First-principles data

## Sn2In3CoLa3 [No. 189]
r2SCAN meta-GGA results
net magnetic moment μ: 0.0 μB/atom